Simulation summary

Crystal; Space group; Method; Remark; Alloy formation enthalpy from the R-3c parent compounds LaCoO3 and YCoO3 [meV per atom]
LaYCo2O6; R32, rhombohedral; CHGNet 0.3.0 (machine-learned potential); doubtful: the cell and its end members may not have kept one structure; 7.534